Crystal & Space group & Method & Remark & Formation energy from the elements [eV atom⁻¹] \\
\hline
tetragonal Ga3 Ru1 & P42/mnm & DFT (PBEsol) & - & -0.4 \\
scheelite-type ScVO4 & I41/a & DFT-LDA & - & -3.2 \\
tetragonal Mn1 Nb1 Ru2 & P4/mmm & MACE-MPA-0 (machine-learned potential) & - & -0.2 \\
rhombohedral As2 Cd1 Cs1 K2 Rb1 & R3m & SCAN+rVV10 & doubtful: it includes the strain energy of another functional's geometry & -0.5 \\
LiIrS2 & R-3m & DFT (PBEsol) & - & -0.7 \\
rhombohedral Ag1 S1 Sc1 Se1 & R3m & DFT (PBEsol) & - & -1.2 \\
NiAgIn4 & P4/mmm & PET-OMat-S (machine-learned potential) & - & -0.1 \\
monoclinic LiNbF6 (lithium hexafluoroniobate) & C2/m & DFT (PBEsol) & - & -3.2 \\
cubic Ga1 Mg1 Pd2 & Fm-3m & PET-OMAD-S (machine-learned potential) & - & -0.7 \\
tetragonal Hf1 Mg1 Sc1 & P4/nmm & optB88-vdW & - & 0.0 \\
monoclinic B4 Fe1 Re3 & Pm & hybrid DFT (HSE06) & - & -0.2 \\
NbMn4Al & F-43m & DFT (r2SCAN) & - & 0.1 \\